Calculated properties

orthorhombic Cs₅GeBi₂As [Pnma]
functional: HSE06
average volume per atom: 46.0 Å^3/atom

rhombohedral AgPa₃O₂N₄ [R-3m]
functional: r2SCAN
shear elastic modulus: 49 GPa
modulus of elasticity in tension: 135 GPa

orthorhombic Na₅InSe₄ [Pbca]
functional: r2SCAN+rVV10
shear elastic modulus: 10 GPa
modulus of elasticity in tension: 26 GPa

hexagonal WTeSe [P6₃mc]
functional: G0W0@r2SCAN, with spin-orbit coupling where it matters, averaged at 300 K, over all directions
mean effective mass of conduction electrons from one-shot GW: 0.53 m_0

perovskite MnVO₃
functional: r2SCAN+U
remark: without LO-TO splitting
highest Γ-point phonon frequency: 740 1/cm

tetragonal ZnSb₂O₄ (zinc antimonite) [P4₂/mbc]
functional: r2SCAN+rVV10
formation energy per atom: -1.52 eV atom⁻¹

orthorhombic CoRuPS [Pmn2₁], spin-paired calculation
functional: r2SCAN
formation energy per atom: -0.39 eV atom⁻¹

trigonal BaPbTi₂O₆ [P3m1]
functional: r2SCAN
magnetization M: 0.00 Bohr magnetons per atom

cubic AlTi₂O₄ [Fd-3m], wavelength: 633, thickness: 10
functional: PBEsol
CIELAB red–green component: -9
CIELAB b*: 57
C* value in CIELAB colour space: 57
integrated solar absorptance A_sol of an optically flat surface: 42 %
T_vis (daylight, 10 nm thick film): 81 %
width of the spectral range with hyperbolic behavior: 0.00 eV

LiScO2 [I41/amd]
functional: r2SCAN
magnetization M: 0.00 Bohr magnetons per atom

rhombohedral Cr₃Rh₂O₁₂ [R-3]
functional: r2SCAN+U
calculated Eg (direct): 1.14 eV
calculated band gap with SOC: 1.03 eV

rhombohedral Ti₂Ta₂C₃O [R-3m]
functional: r2SCAN
calculated bandgap: 0.00 eV

orthorhombic BeSi₂O₅ [Pnma]
functional: r2SCAN with the gap of HSE06, with independent particles
highest principal refractive index n_max (λ → ∞): 1.68
WDD single-effective-oscillator energy Eo: 15.3 eV

AlTa2O6 [P42/mnm]
functional: r2SCAN
theoretical density: 8.36 g cm⁻³
energy relative to competing phases: 34 meV per atom
cohesive energy: 7.13 eV atom⁻¹

monoclinic Sr₃WO₆ (tristrontium tungstate) [P2₁/c], (011) surface
functional: r2SCAN
surface energy: 1.08 J/m^2

ZnBe3Se4 [I-42m], carriers: holes
functional: PBEsol, with HSE06's band energies
acoustic-phonon contribution to the hole resistivity, to the nearest 5%: 5 %
density of states effective mass m*d of holes from HSE06 bands: 0.57 m_0

tetragonal Na₂MgGeTe₄ [I-4]
functional: r2SCAN
formation energy per atom: -0.72 eV atom⁻¹

tetragonal K₂NaAu₂ [P4₂/mnm]
functional: r2SCAN
minimum over directions of the r2SCAN phonon-limited resistivity ρ at 300 K: 26.30 μΩ·cm
ratio of the largest to the smallest principal resistivity calculated with r2SCAN: 2.95
Ziman resistivity ρe-ph at T = 77 K (r²SCAN): 11.04 μΩ·cm
r2SCAN relative temperature coefficient of the electron-phonon resistivity, d(ln ρ)/dT, at 300 K: 0.338 % per K
r2SCAN Drude scattering time τ at 300 K: 18.0 fs
ħω_p (r²SCAN): 2.40 eV

tetragonal LaAg₄Cd₇ [I4₁/a], element: La
functional: a learned potential, harmonic, on a structure that the potential relaxed and DFT didn't
lowest Γ-point optical phonon frequency from a machine-learned potential (negative if imaginary): 33 1/cm
maximum phonon frequency at Γ from a machine-learned interatomic potential (no NAC): 174 1/cm
phonon ω_min over cell-doubling q (ML potential, < 0 if imaginary): 14 1/cm
most negative phonon frequency (MLIP, 0 if no imaginary modes): 0 1/cm
upper limit of the phonon spectrum predicted by an ML potential: 178 1/cm
first moment of the normalised phonon DOS from a machine-learned potential: 99 1/cm

monoclinic AlWO₄ [C2/m], temperature: 300, grain: 20
functional: Boltzmann equation in r2SCAN+U
directionally averaged κL at 300 K (BTE, r2SCAN+U): 32.32 W/(m·K)
r2SCAN+U BTE phonon thermal conductivity κph in the direction of poorest heat conduction at 300 K: 18.60 W/(m·K)
lattice thermal conductivity anisotropy κ_max/κ_min at 300 K (r2SCAN+U, BTE): 2.39
average frequency-normalised phonon broadening at 300 K from r2SCAN+U Boltzmann transport calculations: 0.90 %
coherence fraction κC/κL at 300 K (r2SCAN+U, BTE): 1.00 %
average κ_lat (r2SCAN+U, 300 K, grain size 20 nm): 9.5 W/(m·K)

orthorhombic La₂CuSbS₅ [Pnma]
functional: r2SCAN+rVV10
magnetization M: 0.00 Bohr magnetons per atom

rhombohedral BiSiTe₃ [R-3]
functional: HSE06+D3
magnetization M: 0.00 Bohr magnetons per atom

triclinic In₂GaAlSiTe₄ [P1]
functional: r2SCAN
average volume per atom: 32.0 Å^3/atom

orthorhombic LuBeCrO₄ [Pnma]
functional: r2SCAN
maximum on-site magnetic moment: 2.41 μ_B
magnetisation μ0M: 0.00 T
energetic preference for ferromagnetism over the lowest-lying alternative ordering: -1 meV per magnetic atom